Relaxed structures from a DFT study of La on Al's site in Al4Sb3As (P-43m)

They can include metastable forms and reference structures, such as a clean host or a free molecule. Learned potentials proposed many of the starting structures, and made any amorphous part.

A periodic cell (Al47As12LaSb36, charge +2), relaxed in r2SCAN+rVV10 with forces of up to 0.10 eV/Å left:
96
Lattice="6.0351 12.0703 6.0351 6.0351 6.0351 -12.0703 -6.0351 12.0703 -6.0351" pbc="T T T"
Sb 0.018 15.093 -15.066
Sb 3.029 24.151 -15.059
Sb 3.023 12.071 -15.04
Al 1.48 16.796 -13.645
Al 4.483 19.557 -13.603
Al 4.587 13.511 -13.473
Al 4.603 25.585 -13.486
Sb 2.987 15.176 -12.133
As 0.035 18.123 -12.073
As 5.96 18.144 -12.139
Sb 3.088 9.012 -12.028
As 6.063 12.046 -12.024
As 0.026 12.061 -12.049
Sb -3 15.081 -12.044
Sb 3.053 21.141 -12.036
As 6.055 24.144 -12.043
Al 1.461 13.547 -10.675
Al 7.397 19.576 -10.698
Al -1.427 16.675 -10.647
Al 4.58 16.677 -10.648
Al 1.451 19.578 -10.612
Al 4.613 22.704 -10.583
Al 7.491 25.584 -10.597
Al 4.605 10.625 -10.518
Sb 8.912 18.037 -9.189
Sb 2.985 12.117 -9.057
Sb 0.027 15.125 -9.057
Sb 6.006 15.083 -9.073
Sb 3.035 18.132 -9.057
Sb 3.019 6.031 -9.006
Sb 0.017 9.03 -9.025
Sb -3.029 12.058 -8.998
Sb 6.059 21.127 -9.022
Sb 3.036 24.165 -9.038
Sb 6.02 9.152 -8.807
Al 10.447 19.412 -7.61
Al 1.457 10.62 -7.484
Al -1.342 13.423 -7.486
Al 4.578 13.527 -7.475
Al 7.448 16.632 -7.482
Al 1.487 16.668 -7.47
Al 4.606 19.552 -7.465
Al 1.471 22.722 -7.465
Al 4.615 25.582 -7.457
Al 4.555 7.488 -7.408
Al 7.513 10.705 -7.353
Al 7.526 22.664 -7.44
Sb -2.507 15.458 -6.279
As 11.71 17.692 -6.308
As 0.121 18.216 -6.071
As -0.011 6.017 -5.971
Sb -3 9.047 -6.002
Sb 2.981 9.069 -5.993
As 0.041 12.039 -5.986
As 5.992 12.107 -5.982
Sb 8.961 15.007 -6.039
Sb 3.027 15.098 -6.009
As 6.048 18.104 -6.019
Sb 3.079 21.182 -6.039
Al 1.37 7.547 -4.57
Al 4.568 10.63 -4.566
Al 1.463 13.527 -4.559
Al 4.603 16.665 -4.565
Al 7.499 19.532 -4.566
Al 1.544 19.592 -4.603
Al -1.541 10.709 -4.529
Al 7.427 13.503 -4.53
Al 10.487 16.52 -4.536
Al -1.229 16.842 -4.49
Al 4.627 22.701 -4.54
Sb -3.197 12.359 -3.268
Sb 3.051 6.132 -3.088
Sb -0.027 21.056 -3.094
Sb -0.074 9.103 -2.985
Sb 6.058 9.096 -3.008
Sb 3.024 12.083 -2.982
Sb 0.047 15.104 -2.968
Sb 6.034 15.116 -2.968
Sb 3.041 18.115 -2.998
Sb 0.036 2.961 -2.905
Al 1.525 4.692 -1.494
Al 4.615 7.52 -1.45
Al 1.422 22.552 -1.497
Al 1.416 10.65 -1.448
Al 4.595 13.532 -1.42
Al 1.49 16.674 -1.4
Al 7.485 16.668 -1.394
Al 4.6 19.538 -1.406
Sb 3.001 9.061 -0.024
As 6.051 12.087 0.02
Sb 3.049 15.099 0.054
La 0.957 1.947 0.637
Al 4.592 10.614 1.412
Al 1.475 7.492 1.465
Al 7.504 13.514 1.472
Al 4.61 16.642 1.538

A periodic cell (Al47As12LaSb36, charge +1, atomic moments summing to 0.5 μB), relaxed in r2SCAN+rVV10 with forces of up to 0.11 eV/Å left:
96
Lattice="6.0351 12.0703 6.0351 6.0351 6.0351 -12.0703 -6.0351 12.0703 -6.0351" pbc="T T T"
Sb 0.014 15.07 -15.065
Sb 3.026 24.134 -15.06
Sb 3.028 12.05 -15.044
Al 1.48 16.777 -13.648
Al 4.479 19.54 -13.614
Al 4.593 13.499 -13.48
Al 4.598 25.57 -13.489
As 0.03 12.04 -12.055
Sb 2.997 15.152 -12.146
As 0.029 18.097 -12.07
As 5.956 18.121 -12.143
Sb 3.095 8.986 -12.025
As 6.061 12.019 -12.023
Sb -3.003 15.056 -12.043
Sb 3.044 21.117 -12.036
As 6.052 24.123 -12.041
Al 1.462 13.549 -10.687
Al 4.575 16.664 -10.652
Al 7.395 19.557 -10.7
Al -1.43 16.654 -10.641
Al 1.453 19.553 -10.61
Al 4.61 22.684 -10.586
Al 7.491 25.569 -10.597
Al 4.59 10.621 -10.504
Sb 8.911 18.021 -9.185
Sb 2.972 12.111 -9.057
Sb 0.031 15.095 -9.071
Sb 6.001 15.068 -9.074
Sb 3.026 6.006 -9.015
Sb 0.015 9.015 -9.025
Sb -3.023 12.034 -9.002
Sb 3.038 18.108 -9.05
Sb 0.018 21.135 -9.045
Sb 6.061 21.108 -9.022
Sb 3.03 24.138 -9.038
Sb 6.008 9.157 -8.777
Al 10.455 19.383 -7.604
Al 1.451 10.611 -7.481
Al -1.341 13.425 -7.504
Al 4.576 13.514 -7.475
Al 7.442 16.616 -7.48
Al 1.48 16.652 -7.482
Al 4.605 19.543 -7.466
Al 1.465 22.698 -7.466
Al 4.61 25.562 -7.461
Al 4.551 7.466 -7.405
Al 7.532 22.646 -7.442
Al 7.515 10.706 -7.341
Sb -2.538 15.412 -6.256
As 11.746 17.686 -6.295
As 0.106 18.181 -6.067
As -0.006 5.998 -5.977
Sb -3.006 9.027 -6.005
Sb 2.98 9.051 -5.995
As 0.032 12.029 -5.991
As 5.99 12.097 -5.97
Sb 8.958 14.989 -6.039
Sb 3.027 15.085 -6.017
As 6.045 18.088 -6.017
Sb 3.074 21.157 -6.034
Al 1.37 7.533 -4.573
Al 4.565 10.614 -4.56
Al 1.464 13.519 -4.569
Al 10.497 16.501 -4.553
Al 4.598 16.651 -4.564
Al 7.498 19.518 -4.562
Al 1.536 19.567 -4.61
Al -1.549 10.701 -4.538
Al 7.429 13.495 -4.524
Al -1.243 16.814 -4.492
Al 4.627 22.688 -4.547
Sb -3.214 12.337 -3.268
Sb 3.042 6.105 -3.088
Sb -0.024 21.03 -3.093
Sb -0.077 9.085 -2.998
Sb 3.016 12.068 -2.984
Sb 0.042 15.079 -2.972
Sb 6.031 15.099 -2.966
Sb 3.036 18.097 -2.995
Sb 0.029 2.94 -2.908
Al 1.522 4.67 -1.492
Al 4.607 7.496 -1.452
Al 1.413 10.628 -1.452
Al 1.425 22.534 -1.51
Al 4.594 13.511 -1.419
Al 7.489 16.648 -1.396
Al 1.486 16.654 -1.403
Al 4.599 19.524 -1.407
Sb 2.997 9.035 -0.026
As 6.047 12.06 0.024
Sb 3.047 15.075 0.05
La 0.911 1.972 0.672
Al 4.584 10.588 1.417
Al 1.468 7.475 1.467
Al 7.501 13.492 1.478
Al 4.608 16.623 1.532

A periodic cell (Al23As6LaSb18, charge +2), relaxed in HSE06:
48
Lattice="-6.0351 -6.0351 6.0351 -6.0351 6.0351 6.0351 -6.0351 0 -12.0703" pbc="T T T"
Al -7.527 1.509 -7.395
Sb -8.235 -2.619 -6.678
As -12.074 -0.069 -5.962
As -5.915 0.19 -6.019
Sb -9.147 3.038 -5.89
La -10.718 -4.161 -5.429
Al -7.219 -1.305 -4.569
Al -13.501 -1.536 -4.48
Al -10.653 1.345 -4.508
Sb -3.113 -0.057 -3.069
Sb -9.034 -0.083 -3.017
Sb -12.024 -3.002 -2.857
Sb -6.048 3.031 -2.937
Sb -12.232 3.186 -2.803
Al -4.598 -1.487 -1.415
Al -13.418 1.01 -1.396
Al -7.477 1.409 -1.438
Al -10.534 4.782 -1.448
Al -10.511 -1.511 -1.341
Sb -9.077 3.028 -0.075
As -6.038 -0.038 0.019
Sb -8.908 -3.026 0.076
As -11.943 -0.125 0.149
Al -4.652 1.503 1.369
Al -7.538 4.554 1.434
Al -10.576 -4.445 1.504
Al -1.666 -1.496 1.478
Al -10.572 1.5 1.475
Al -13.566 -1.432 1.587
Al -7.426 -1.433 1.552
Sb -15.165 0.218 2.883
Sb -9.06 -0.004 3.049
Sb -3.045 0.176 2.971
Sb -6.134 2.935 2.976
Sb -12.063 2.995 3.046
Sb -6.022 -3.083 3.152
Al -4.528 -1.336 4.484
Al -7.631 -4.7 4.555
Al -10.62 -1.431 4.63
Al -13.525 1.403 4.585
Al -7.501 1.4 4.635
Al -4.687 4.41 4.567
As -6.314 5.714 5.877
Sb -9.029 -3.015 6.043
As -12.106 -0.036 6.066
Sb -9.141 2.907 6.074
Al -10.697 1.397 7.535
Sb -9.141 -0.107 9.086

A periodic cell (Al23As6LaSb18, charge +1, net moment 1 μB), relaxed in HSE06 with forces of up to 0.15 eV/Å left:
48
Lattice="-6.0351 -6.0351 6.0351 -6.0351 6.0351 6.0351 -6.0351 0 -12.0703" pbc="T T T"
Sb -9.015 0.041 -9.071
Al -10.566 -1.375 -7.489
Al -7.495 1.466 -7.409
Sb -8.551 -2.679 -6.266
As -5.93 0.096 -6.055
As -12.051 -0.048 -5.96
Sb -9.058 3.018 -5.955
La -11.122 -4.134 -5.34
Al -7.256 -1.284 -4.486
Al -10.596 1.415 -4.543
Al -13.499 -1.458 -4.433
Sb -3.128 -0.074 -3.109
Sb -15.144 -0.009 -2.953
Sb -9.017 -0.008 -2.981
Sb -12.033 3.02 -2.985
Sb -12.04 -2.906 -2.746
Al -10.547 4.704 -1.534
Al -4.581 -1.494 -1.41
Al -13.402 1.325 -1.445
Al -7.453 1.448 -1.421
Al -10.522 -1.38 -1.285
Sb -9.066 3.041 -0.058
As -6.015 -0.04 0.018
Sb -8.94 -3.01 0.055
As -12.023 0.004 0.124
Al -10.611 -4.484 1.442
Al -4.577 1.423 1.402
Al -7.499 4.539 1.43
Al -7.418 -1.458 1.543
Al -10.578 1.508 1.481
Al -13.581 -1.375 1.554
Sb -15.247 0.252 2.821
Sb -9.035 -0.004 3.039
Sb -6.062 2.916 2.961
Sb -6.003 -3.091 3.143
Sb -12.074 -2.986 3.056
Sb -12.056 2.995 3.069
Al -7.631 -4.741 4.498
Al -13.579 1.395 4.537
Al -4.6 4.412 4.533
Al -10.582 -1.46 4.618
Al -7.468 1.402 4.626
As -6.361 5.598 5.781
As -12.11 -0.046 6.024
Sb -8.965 -3.045 6.074
Sb -9.13 2.889 6.061
Al -10.698 1.374 7.504
Al -7.607 4.413 7.533

A periodic cell (Al23As6LaSb18), relaxed in HSE06:
48
Lattice="-6.0351 -6.0351 6.0351 -6.0351 6.0351 6.0351 -6.0351 0 -12.0703" pbc="T T T"
Al -7.395 1.58 -7.602
Sb -8.86 -2.659 -6.147
As -6.027 0.119 -6.058
Sb -9.037 3.092 -6.06
As -12.093 0.021 -5.991
Al -10.579 1.476 -4.629
Al -4.567 1.496 -4.625
Al -13.414 -1.521 -4.475
Al -7.385 -1.293 -4.536
Sb -11.787 -3.193 -3.227
Sb -3.084 0.005 -3.067
Sb -12.015 3.074 -3.084
Sb -6.045 -3.015 -3.018
Sb -9.082 0.027 -2.999
Sb -5.999 2.981 -2.972
Sb -15.062 -0.019 -2.912
Al -10.679 -1.502 -1.517
Al -4.593 -1.466 -1.455
Al -13.45 1.581 -1.465
Al -7.519 1.455 -1.427
Al -10.657 4.564 -1.347
Sb -9.045 -2.942 0.016
As -12.118 -0.003 0.009
As -6.051 -0.016 -0.024
Sb -9.107 2.962 0.059
La -16.081 0.781 0.785
Al -4.584 1.437 1.361
Al -1.594 -1.514 1.46
Al -7.465 -1.432 1.485
Al -10.648 1.395 1.493
Al -7.537 4.572 1.455
Al -13.487 -1.463 1.574
Sb -6.107 2.903 2.927
Sb -3.028 0.095 2.992
Sb -6.02 -3.01 3.059
Sb -9.064 -0.022 3.059
Sb -14.908 -0.089 3.385
Al -7.605 -4.554 4.514
Al -4.724 4.461 4.471
Al -10.63 -1.442 4.635
Al -4.605 -1.332 4.553
Al -7.519 1.44 4.63
Al -13.414 1.515 4.743
As -6.421 5.772 5.766
Sb -9.034 -2.964 6.072
As -12.044 -0.018 6.137
Sb -9.148 2.944 6.064
Al -10.616 1.392 7.58

A periodic cell (Al23As6LaSb18, charge -1, net moment 1 μB), relaxed in HSE06 with forces of up to 0.15 eV/Å left:
48
Lattice="-6.0351 -6.0351 6.0351 -6.0351 6.0351 6.0351 -6.0351 0 -12.0703" pbc="T T T"
Al -7.385 1.612 -7.616
Sb -8.895 -2.715 -6.101
As -6.038 0.121 -6.069
Sb -9.037 3.082 -6.061
As -12.097 -0.001 -5.98
Al -10.581 1.474 -4.635
Al -4.577 1.496 -4.64
Al -7.393 -1.303 -4.548
Al -13.413 -1.544 -4.446
Sb -11.753 -3.243 -3.271
Sb -3.085 0.018 -3.079
Sb -12 3.092 -3.102
Sb -6.051 -3.005 -3.006
Sb -9.095 0.008 -3.002
Sb -6.004 2.981 -2.974
Sb -15.056 -0.009 -2.9
Al -10.713 -1.523 -1.533
Al -4.587 -1.45 -1.458
Al -13.435 1.623 -1.473
Al -7.527 1.445 -1.436
Al -10.64 4.578 -1.353
Sb -9.059 -2.913 0.024
As -12.123 0.011 0.005
As -6.049 -0.01 -0.024
Sb -9.1 2.967 0.057
La -15.946 0.598 0.652
Al -1.596 -1.5 1.45
Al -4.577 1.43 1.373
Al -7.466 -1.416 1.494
Al -10.657 1.405 1.488
Al -7.535 4.586 1.455
Al -13.5 -1.451 1.591
Sb -6.113 2.899 2.93
Sb -3.024 0.09 3.013
Sb -6.028 -3.009 3.066
Sb -9.069 -0.006 3.06
Sb -14.91 -0.042 3.395
Al -7.62 -4.547 4.531
Al -4.751 4.467 4.482
Al -10.639 -1.426 4.635
Al -4.598 -1.357 4.572
Al -7.514 1.433 4.645
Al -13.42 1.528 4.771
As -6.436 5.807 5.778
Sb -9.05 -2.946 6.082
As -12.033 -0.009 6.147
Sb -9.147 2.949 6.063
Al -10.608 1.394 7.592

A periodic cell (Al23As6LaSb18, charge -2), relaxed in HSE06:
48
Lattice="-6.0351 -6.0351 6.0351 -6.0351 6.0351 6.0351 -6.0351 0 -12.0703" pbc="T T T"
Al -7.372 1.615 -7.626
Sb -8.917 -2.748 -6.08
As -6.036 0.115 -6.076
Sb -9.022 3.035 -6.072
As -12.1 -0.017 -5.981
Al -7.4 -1.309 -4.558
Al -10.581 1.464 -4.645
Al -4.59 1.497 -4.644
Al -13.416 -1.556 -4.436
Sb -11.741 -3.253 -3.281
Sb -3.09 0.026 -3.083
Sb -11.984 3.096 -3.12
Sb -6.064 -2.996 -2.996
Sb -9.104 -0.003 -3.001
Sb -6.015 2.981 -2.969
Sb -15.051 -0.002 -2.911
Al -10.738 -1.523 -1.529
Al -4.588 -1.437 -1.456
Al -13.428 1.653 -1.485
Al -7.538 1.434 -1.435
Al -10.622 4.581 -1.362
Al -7.4 -4.503 -1.247
Sb -9.074 -2.892 0.034
As -12.132 0.033 0.01
As -6.051 -0.01 -0.018
Sb -9.094 2.975 0.06
La -15.826 0.472 0.564
Al -1.582 -1.489 1.43
Al -4.575 1.429 1.382
Al -7.474 -1.403 1.503
Al -10.667 1.42 1.49
Al -7.534 4.594 1.466
Al -13.515 -1.464 1.592
Sb -6.112 2.901 2.944
Sb -3.015 0.084 3.009
Sb -6.039 -3.005 3.074
Sb -9.079 0.002 3.064
Sb -14.911 -0.014 3.389
Al -7.634 -4.543 4.548
Al -4.747 4.466 4.498
Al -10.657 -1.409 4.639
Al -4.589 -1.365 4.573
Al -7.514 1.426 4.655
As -6.419 5.847 5.79
Sb -9.069 -2.926 6.087
Sb -9.147 2.958 6.06
As -12.033 -0.002 6.16
Al -10.608 1.403 7.6

A periodic cell (Al23As6LaSb18, charge +3, net moment 1 μB), relaxed in HSE06 with forces of up to 0.10 eV/Å left:
48
Lattice="-6.0351 -6.0351 6.0351 -6.0351 6.0351 6.0351 -6.0351 0 -12.0703" pbc="T T T"
Al -7.577 1.443 -7.31
Sb -8.277 -2.642 -6.656
As -12.02 -0.08 -5.985
As -5.922 0.166 -5.991
Sb -9.172 3.059 -5.843
La -10.931 -3.991 -5.486
Al -13.494 -1.536 -4.59
Al -7.23 -1.333 -4.549
Al -10.674 1.349 -4.457
Sb -3.125 -0.077 -3.099
Sb -15.114 -0.15 -2.985
Sb -9.027 -0.08 -3.009
Sb -6.069 3.058 -2.94
Sb -12.226 3.193 -2.804
Sb -12.096 -2.95 -2.702
Al -4.588 -1.495 -1.418
Al -13.421 1.025 -1.375
Al -7.465 1.41 -1.431
Al -10.546 4.781 -1.442
Al -10.459 -1.463 -1.276
Sb -9.064 3.035 -0.087
As -6.018 -0.046 0.014
Sb -8.893 -3.044 0.093
As -11.949 -0.098 0.174
Al -4.641 1.493 1.367
Al -7.522 4.546 1.419
Al -10.591 -4.439 1.506
Al -7.397 -1.45 1.549
Al -1.647 -1.51 1.47
Al -10.545 1.515 1.485
Al -13.591 -1.374 1.602
Sb -15.301 0.319 2.862
Sb -9.032 -0.015 3.037
Sb -3.021 0.172 2.954
Sb -6.109 2.94 2.969
Sb -5.985 -3.13 3.146
Sb -12.058 2.979 3.052
Al -4.509 -1.338 4.449
Al -7.614 -4.757 4.511
Al -10.598 -1.432 4.609
Al -13.54 1.394 4.564
Al -7.482 1.395 4.614
Al -4.672 4.407 4.567
As -6.28 5.721 5.89
Sb -9.004 -3.065 6.001
As -12.103 -0.053 6.039
Sb -9.116 2.896 6.063
Al -10.667 1.357 7.491

A periodic cell (Al23As6LaSb18, charge +2, net moment 2 μB), relaxed in HSE06:
48
Lattice="-6.0351 -6.0351 6.0351 -6.0351 6.0351 6.0351 -6.0351 0 -12.0703" pbc="T T T"
Sb -8.981 0.003 -9.086
Al -10.563 -1.395 -7.524
Al -7.501 1.369 -7.358
Sb -8.602 -2.752 -6.229
As -12.018 -0.055 -5.985
As -5.906 0.051 -6.034
Sb -9.029 3.031 -5.956
La -11.375 -3.914 -5.345
Al -13.548 -1.395 -4.516
Al -7.267 -1.326 -4.488
Al -10.569 1.406 -4.547
Sb -3.141 -0.102 -3.124
Sb -9.001 -0.019 -2.986
Sb -12 3.014 -3.008
Sb -15.127 -0.009 -2.938
Sb -12.216 -2.756 -2.577
Al -10.527 4.707 -1.561
Al -13.371 1.34 -1.459
Al -4.582 -1.509 -1.407
Al -7.442 1.441 -1.415
Al -10.466 -1.334 -1.223
Sb -9.056 3.042 -0.073
As -6.003 -0.053 0.023
Sb -8.927 -3.044 0.064
As -12.024 0.029 0.142
Al -4.572 1.409 1.416
Al -7.489 4.528 1.42
Al -10.622 -4.48 1.459
Al -7.409 -1.467 1.541
Al -10.559 1.524 1.488
Al -13.598 -1.327 1.568
Sb -15.327 0.335 2.772
Sb -9.026 -0.016 3.032
Sb -6.05 2.912 2.963
Sb -5.997 -3.13 3.139
Sb -12.093 -2.971 3.057
Sb -12.058 2.976 3.076
Al -7.615 -4.814 4.475
Al -13.589 1.369 4.516
Al -4.589 4.405 4.531
Al -10.575 -1.464 4.61
Al -7.465 1.393 4.61
As -6.254 5.653 5.834
As -12.104 -0.058 6.014
Sb -8.944 -3.09 6.054
Sb -9.108 2.886 6.055
Al -10.68 1.361 7.478
Al -7.557 4.399 7.496

A periodic cell (Al23As6LaSb18, charge +2), relaxed in DD-RSH-CAM:
48
Lattice="-6.0351 -6.0351 6.0351 -6.0351 6.0351 6.0351 -6.0351 0 -12.0703" pbc="T T T"
Al -7.493 1.492 -7.419
Sb -8.35 -2.572 -6.57
As -12.09 -0.033 -5.952
As -5.904 0.169 -6.032
Sb -9.097 3.028 -5.92
La -10.725 -4.289 -5.425
Al -13.502 -1.508 -4.47
Al -7.233 -1.265 -4.534
Al -10.653 1.399 -4.512
Sb -3.106 -0.063 -3.081
Sb -9.048 -0.042 -3.011
Sb -12.005 -2.999 -2.888
Sb -6.032 3.023 -2.947
Sb -12.154 3.114 -2.873
Al -10.545 4.728 -1.454
Al -10.536 -1.478 -1.353
Al -4.601 -1.468 -1.422
Al -13.432 1.138 -1.394
Al -7.471 1.416 -1.434
Sb -9.057 3.025 -0.057
As -6.033 -0.032 0.019
Sb -8.926 -3.008 0.055
As -11.974 -0.084 0.127
Al -4.63 1.472 1.389
Al -7.51 4.559 1.435
Al -10.567 -4.457 1.482
Al -1.653 -1.542 1.519
Al -7.435 -1.434 1.537
Al -10.575 1.495 1.47
Al -13.545 -1.434 1.573
Sb -15.156 0.181 2.904
Sb -9.058 -0.003 3.046
Sb -3.042 0.122 3.01
Sb -6.115 2.932 2.978
Sb -12.063 3.002 3.037
Sb -6.037 -3.08 3.144
Al -7.632 -4.692 4.55
Al -4.592 -1.346 4.549
Al -10.61 -1.443 4.628
Al -13.526 1.414 4.581
Al -7.506 1.412 4.634
Al -4.647 4.408 4.563
As -6.378 5.642 5.83
Sb -9.022 -3.019 6.064
As -12.098 -0.032 6.056
Sb -9.152 2.916 6.062
Al -10.698 1.399 7.531
Sb -9.133 -0.064 9.109

A periodic cell (Al23As6LaSb18, charge +1, net moment 1 μB), relaxed in DD-RSH-CAM with forces of up to 0.12 eV/Å left:
48
Lattice="-6.0351 -6.0351 6.0351 -6.0351 6.0351 6.0351 -6.0351 0 -12.0703" pbc="T T T"
Sb -9.018 0.042 -9.072
Al -10.564 -1.378 -7.486
Al -7.496 1.46 -7.407
Sb -8.55 -2.681 -6.262
As -5.927 0.097 -6.054
As -12.051 -0.05 -5.961
Sb -9.054 3.019 -5.953
La -11.128 -4.123 -5.344
Al -7.254 -1.284 -4.486
Al -10.596 1.414 -4.546
Al -13.494 -1.461 -4.434
Sb -3.13 -0.075 -3.111
Sb -15.143 -0.009 -2.956
Sb -9.018 -0.009 -2.983
Sb -12.029 3.018 -2.985
Sb -12.038 -2.905 -2.736
Al -10.547 4.708 -1.537
Al -4.582 -1.493 -1.408
Al -13.403 1.325 -1.444
Al -7.454 1.446 -1.42
Al -10.518 -1.376 -1.279
Sb -9.067 3.042 -0.06
As -6.015 -0.039 0.018
Sb -8.935 -3.011 0.054
As -12.024 0.005 0.126
Al -10.611 -4.48 1.441
Al -4.577 1.424 1.398
Al -7.498 4.539 1.429
Al -7.415 -1.458 1.545
Al -10.579 1.509 1.48
Al -13.583 -1.37 1.557
Sb -15.258 0.263 2.811
Sb -9.036 -0.002 3.038
Sb -6.064 2.914 2.96
Sb -6.002 -3.092 3.145
Sb -12.076 -2.985 3.057
Sb -12.058 2.993 3.07
Al -7.629 -4.744 4.498
Al -13.582 1.39 4.534
Al -4.597 4.41 4.531
Al -10.581 -1.459 4.619
Al -7.467 1.4 4.629
As -6.364 5.588 5.777
As -12.112 -0.047 6.023
Sb -8.962 -3.045 6.072
Sb -9.131 2.889 6.061
Al -10.701 1.373 7.504
Al -7.607 4.412 7.536

A periodic cell (Al23As6LaSb18), relaxed in DD-RSH-CAM:
48
Lattice="-6.0351 -6.0351 6.0351 -6.0351 6.0351 6.0351 -6.0351 0 -12.0703" pbc="T T T"
Al -7.391 1.585 -7.606
Sb -8.859 -2.65 -6.148
As -6.029 0.122 -6.06
Sb -9.036 3.093 -6.062
As -12.095 0.02 -5.988
Al -10.578 1.476 -4.631
Al -4.569 1.497 -4.627
Al -13.409 -1.525 -4.47
Al -7.382 -1.288 -4.533
Sb -11.772 -3.206 -3.24
Sb -3.085 0.006 -3.067
Sb -12.016 3.072 -3.084
Sb -6.044 -3.015 -3.02
Sb -9.086 0.025 -2.998
Sb -6.001 2.982 -2.973
Sb -15.059 -0.021 -2.911
Al -10.685 -1.506 -1.52
Al -4.594 -1.466 -1.455
Al -13.451 1.581 -1.462
Al -7.519 1.455 -1.427
Al -10.662 4.562 -1.344
Sb -9.047 -2.939 0.015
As -12.118 -0.005 0.007
As -6.051 -0.016 -0.025
Sb -9.108 2.961 0.06
La -16.071 0.776 0.78
Al -4.583 1.437 1.359
Al -1.596 -1.515 1.462
Al -7.463 -1.432 1.485
Al -10.649 1.391 1.491
Al -7.536 4.573 1.455
Al -13.489 -1.46 1.573
Sb -6.107 2.901 2.926
Sb -3.028 0.098 2.994
Sb -6.02 -3.011 3.059
Sb -9.063 -0.022 3.059
Sb -14.908 -0.09 3.394
Al -7.607 -4.551 4.515
Al -4.727 4.462 4.472
Al -10.631 -1.441 4.635
Al -4.61 -1.329 4.552
Al -7.518 1.439 4.632
Al -13.411 1.519 4.747
As -6.427 5.771 5.766
Sb -9.034 -2.961 6.075
As -12.044 -0.018 6.138
Sb -9.149 2.943 6.065
Al -10.615 1.388 7.582

A periodic cell (Al23As6LaSb18, charge -1, net moment 1 μB), relaxed in DD-RSH-CAM with forces of up to 0.15 eV/Å left:
48
Lattice="-6.0351 -6.0351 6.0351 -6.0351 6.0351 6.0351 -6.0351 0 -12.0703" pbc="T T T"
Al -7.38 1.618 -7.621
Sb -8.895 -2.706 -6.099
As -6.041 0.125 -6.071
Sb -9.036 3.085 -6.063
As -12.1 -0.001 -5.976
Al -10.581 1.473 -4.637
Al -4.577 1.496 -4.643
Al -7.389 -1.298 -4.545
Al -13.406 -1.548 -4.44
Sb -11.735 -3.259 -3.288
Sb -3.085 0.019 -3.079
Sb -12 3.091 -3.102
Sb -6.052 -3.006 -3.008
Sb -9.099 0.006 -3
Sb -6.003 2.98 -2.973
Sb -15.054 -0.012 -2.897
Al -10.722 -1.528 -1.538
Al -4.587 -1.45 -1.457
Al -13.437 1.624 -1.469
Al -7.528 1.444 -1.435
Al -10.645 4.578 -1.351
Sb -9.061 -2.909 0.022
As -12.125 0.008 0.003
As -6.049 -0.011 -0.025
Sb -9.103 2.967 0.057
La -15.946 0.607 0.655
Al -4.576 1.429 1.37
Al -1.597 -1.5 1.453
Al -7.463 -1.416 1.493
Al -10.66 1.402 1.486
Al -7.536 4.586 1.454
Al -13.5 -1.45 1.594
Sb -6.115 2.895 2.927
Sb -3.024 0.092 3.016
Sb -6.027 -3.011 3.066
Sb -9.068 -0.006 3.058
Sb -14.911 -0.04 3.4
Al -7.62 -4.545 4.531
Al -4.755 4.467 4.48
Al -10.639 -1.425 4.635
Al -4.602 -1.354 4.572
Al -7.514 1.432 4.647
Al -13.417 1.531 4.776
As -6.439 5.806 5.779
Sb -9.047 -2.944 6.084
As -12.033 -0.011 6.147
Sb -9.148 2.948 6.064
Al -10.608 1.391 7.593

A periodic cell (Al23As6LaSb18, charge -2), relaxed in DD-RSH-CAM:
48
Lattice="-6.0351 -6.0351 6.0351 -6.0351 6.0351 6.0351 -6.0351 0 -12.0703" pbc="T T T"
Al -7.367 1.62 -7.632
Sb -8.919 -2.742 -6.078
As -6.038 0.119 -6.078
Sb -9.022 3.04 -6.074
As -12.102 -0.017 -5.979
Al -7.397 -1.305 -4.557
Al -10.58 1.463 -4.647
Al -4.589 1.498 -4.647
Al -13.409 -1.56 -4.43
Sb -11.724 -3.269 -3.297
Sb -3.09 0.025 -3.083
Sb -11.984 3.094 -3.12
Sb -6.066 -2.996 -2.997
Sb -9.107 -0.006 -2.999
Sb -6.013 2.978 -2.968
Sb -15.049 -0.004 -2.908
Al -10.747 -1.528 -1.534
Al -4.588 -1.438 -1.456
Al -13.43 1.654 -1.481
Al -7.538 1.433 -1.434
Al -10.626 4.582 -1.362
Al -7.397 -4.499 -1.241
Sb -9.077 -2.887 0.031
As -12.134 0.03 0.009
As -6.051 -0.011 -0.02
Sb -9.097 2.974 0.06
La -15.827 0.48 0.567
Al -1.583 -1.489 1.433
Al -4.574 1.428 1.379
Al -7.471 -1.403 1.502
Al -10.67 1.417 1.489
Al -7.534 4.594 1.464
Al -13.514 -1.463 1.596
Sb -6.114 2.896 2.941
Sb -3.015 0.087 3.012
Sb -6.038 -3.006 3.074
Sb -9.079 0.001 3.062
Sb -14.912 -0.01 3.394
Al -7.635 -4.541 4.549
Al -4.752 4.466 4.495
Al -10.656 -1.408 4.639
Al -4.593 -1.362 4.573
Al -7.515 1.425 4.657
As -6.422 5.846 5.791
Sb -9.066 -2.923 6.09
Sb -9.148 2.957 6.062
As -12.032 -0.004 6.16
Al -10.607 1.4 7.601
